First-principles data

We ran DFT-LDA on ScPd6Si2 (P-62m, No. 189) and found that its DOS within ~0.2 eV of EF is 0.253 states/eV per atom. When Ag2Ge3 (P63/mmc, No. 194) is calculated with GGA-PBEsol (remark: doubtful), the DOS within ~0.2 eV of EF is 0.478 states/eV per atom. When Ni4BiSn2Sb (I4/mmm) is calculated with HISS (remark: doubtful: the k-mesh, or the interpolation on it, may be too coarse), the DOS within ~0.2 eV of EF is 0.448 states/eV per atom. We ran GGA-PBEsol on LaSc2Si4 (Immm, No. 71) (-1.5% biaxial strain parallel to (001), zero out-of-plane strain) and found that its DOS within ~0.2 eV of EF is 0.424 states/eV per atom, its elastic strain energy is 7.081 meV per atom and its mean in-plane stress σ∥ (positive = tensile) is -4.032 GPa. We ran r²SCAN on Hf2Ir2Co2InGa (P-4m2) (+2% biaxial strain in the (001) plane) and found that its DOS within ~0.2 eV of EF is 0.591 states/eV per atom and its mean in-plane stress σ∥ (positive = tensile) is 6.854 GPa. We ran vdW-DF-C09 on TiNbZrS3Se3 (R3, No. 146) and found that its DOS within ~0.2 eV of EF is 0.493 states/eV per atom. We ran GGA-PBEsol on hexagonal iron germanide and found that its DOS within ~0.2 eV of EF is 0.789 states/eV per atom, its spin polarization around the Fermi energy is -56.77 %, its maximum spin magnetic moment on a single atom is 1.347 μB, its magnetocrystalline anisotropy K per atom (K > 0 for an easy axis) is 0.041 meV per atom, its MAE density (easy axis if positive) is 0.481 MJ/m³ and its orbital magnetic moment μL of the most magnetic species is 0.044 μB. When it is measured, the ordered moment is 1.67 μB (hexagonal, for Fe, 4.2 K). We ran DFT-LDA on Ni2Se (Cmcm, No. 63) (under uniaxial strain of +2% in the [001] direction, other dimensions fixed) and found that its DOS within ~0.2 eV of EF is 1.141 states/eV per atom. We ran GGA-PBEsol on C3Ge3Si2 (R3m, No. 160) and found that its DOS within ~0.2 eV of EF is 0.230 states/eV per atom. We ran r²SCAN on Ru7Pb3 (C2/m) and found that its DOS within ~0.2 eV of EF is 1.162 states/eV per atom. When Sr2AgPd3Al4 (P-4m2, No. 115) is calculated with GGA-PBEsol, the DOS within ~0.2 eV of EF is 0.599 states/eV per atom. When Ba2SnIn (Cm, No. 8) (under uniaxial strain of -4.5% in the [100] direction, other dimensions fixed) is calculated with GGA-PBEsol (remark: doubtful: it relaxed to a cell whose proportions differ from the given one's by over 8%), the DOS within ~0.2 eV of EF is 0.760 states/eV per atom, the average Fermi velocity is 3.302 10⁵ m/s, the elastic strain energy is 12.80 meV per atom and the applied uniaxial stress (σ > 0 for tension) is -1.977 GPa. We ran AM05 on Bi2O2Te (bismuth oxytelluride) (I4/mmm, No. 139) and found that its DOS within ~0.2 eV of EF is 0.064 states/eV per atom. When Zr6RuRh (I4/mmm, No. 139) ((001) in-plane biaxial strain of -2.4%) is calculated with r2SCAN+rVV10, the DOS within ~0.2 eV of EF is 0.893 states/eV per atom, the elastic strain energy is 14.71 meV per atom and the mean in-plane stress σ∥ (positive = tensile) is -4.648 GPa. When Ni3Co3Ga2 (Pmmm, No. 47) ((001) in-plane biaxial strain of +1.2%) is calculated with GGA-PBEsol, the DOS within ~0.2 eV of EF is 1.104 states/eV per atom, the spin polarization around the Fermi energy is -73.52 %, the maximum spin magnetic moment on a single atom is 1.457 μB, the elastic strain energy is 1.842 meV per atom and the mean in-plane stress σ∥ (positive = tensile) is 2.121 GPa. We ran r²SCAN on MoPSb (Cmc21, No. 36) ((100) in-plane biaxial strain of -1.6%) and found that its DOS within ~0.2 eV of EF is 0.208 states/eV per atom, its elastic strain energy is 8.666 meV per atom and its mean in-plane stress σ∥ (positive = tensile) is -4.843 GPa.